Within r2SCAN+rVV10, a surface Co atom (bonded to 7 Si, and to W of the adsorbate; 0.4 Å below the adsorbate-free surface's top heavy atom) beside intact adsorbed WCl5 on bare CoSi2(111), ending in a Si-Co-Si trilayer (coverage 0.91 per nm²) (remark: may be in another magnetic state; at best metastable, as a reacted form is lower) is found to have a shortest bond length Co-Si of 2.24 Å, a longest bond length Co-Si of 2.47 Å and a bond length Co-W (to the adsorbate) of 2.44 Å.